interfacial Mn replacing Sc in the CSL-matched interface of Al₃Sc(111) with a two-layer graphene stack, area per solute 0.87 nm², commensurate at 3:16 surface cells, twist angle of 30°, in-plane strains of 1.8% and 1.8% in the graphene; RPBE+D4 (remark: not checked against measurements; an idealized interface, with no sites tried inside the graphene); solute segregation energy to the energetically preferred site from a substitutional site in bulk Al₃Sc (negative if bound) -0.45 eV
Co replacing Al at the Σ11(113)[11̄0] symmetric tilt GB of L1_2-Al₃Sc, solute on the roomiest Al site, 1.11 nm² of boundary per solute atom; r²SCAN (remark: not checked against measurements); energy change on moving the solute from a substitutional site in bulk Al₃Sc to the segregation site 0.14 eV
W_Al substitutional defect at the Al₃Sc(111)/Ru(0001) coincidence-lattice interface, solute coverage 1 atom per 0.87 nm², 3:13 coincidence cell, 16.1° rotation, Ru strained 2.7% and 2.7%; RPBE (remark: not checked against measurements; an idealized interface, with no sites tried inside the Ru); solute segregation energy to the energetically preferred site from a substitutional site in bulk Al₃Sc (negative if bound) -0.12 eV